Simulation summary

| formula | space group | observed | functional | remark | magnetic moment [μB/atom] |
|---|---|---|---|---|---|
| BaMn2Bi2 | P-3m1, No. 164 | - | LDA | not the ground state | 1.83 |
| CsKMnF2Cl4 | I-4m2, No. 119 | - | PBEsol | - | 0.33 |
| FeNiSb | P-62m, No. 189 | FeNiSb (C1_b half-Heusler, F-43m): saturation moment per atom 0.787 μB | PBEsol+SOC | not the ground state | 0.77 |
| LaNdIn2O2 | Imma | - | PBEsol | - | 0.54 |